{"formula": "Mg₅Y", "sg": "Cmmm", "case": "[001]–[100] shear strain: +3.6%", "xc": "r²SCAN", "remark": "without LO-TO splitting", "highest zone-center phonon frequency [cm⁻¹]": 246}
{"formula": "Ti4In3", "sg": "P6/mmm", "xc": "PET-MAD-S 1.6 (machine-learned potential)", "remark": "without LO-TO splitting", "highest zone-center phonon frequency [cm⁻¹]": 300}
{"formula": "La₂NiP₂", "sg": "I4/mmm", "xc": "HSE12", "remark": "without LO-TO splitting", "highest zone-center phonon frequency [cm⁻¹]": 390}
{"formula": "Mo₄Pt", "sg": "R3̄m", "xc": "PBEsol", "remark": "without LO-TO splitting", "highest zone-center phonon frequency [cm⁻¹]": 240}